DFT results

We ran PBEsol on AlIn4P2Sb3 (R3m, rhombohedral) (+0.75% (0001) biaxial strain) and found that its strain along the (0001) plane normal is -0.458 %.

When Nb2Ti3C2N3 (R3m, rhombohedral) (+1.5% (0001) biaxial strain) is calculated with PBE, the strain along the (0001) plane normal is -1.124 %.

We ran PBE on BaBPF10 (P-62m, hexagonal) (+1% (0001) biaxial strain) and found that its strain along the (0001) plane normal is -1.200 %.

When the hafnium zirconium nitride HfZr4N5 (R-3m, rhombohedral) (-1% (0001) biaxial strain) is calculated with PBE, the strain along the (0001) plane normal is 0.845 %.

When gamma-GaSe (R3m, rhombohedral) (-1% (0001) biaxial strain) is calculated with PBE+D3(BJ), the strain along the (0001) plane normal is 0.645 %.

We ran PBEsol on LiFe6SnGe3 (R3m) (-1.6% biaxial strain in the (0001) plane) and found that its strain along the (0001) plane normal is 1.312 %.

We ran PBE on AuCuSn2 intermetallic (P-3m1, trigonal) (+1.6% (0001) biaxial strain) and found that its strain along the (0001) plane normal is -0.950 %.

When w-BN (P63mc) (-0.75% biaxial strain in the (0001) plane) is calculated with PBE, the strain along the (0001) plane normal is 0.090 %.

When MoSTe (R3m, rhombohedral) (-1.2% (0001) biaxial strain) is calculated with PBE+D3(BJ), the strain along the (0001) plane normal is 0.774 %.

When CeB3C3 (R3m, rhombohedral) (+1.5% (0001) biaxial strain) is calculated with PBEsol, the strain along the (0001) plane normal is -1.644 %.

We ran PBE on the hafnium zirconium molybdenum nitride HfZrMo2N4 (P-6m2, hexagonal) (+1% (0001) biaxial strain) and found that its strain along the (0001) plane normal is -0.542 %.

We ran PBEsol on PbEuSeTe (R3m, rhombohedral) (-0.75% (0001) biaxial strain) and found that its strain along the (0001) plane normal is 0.785 %.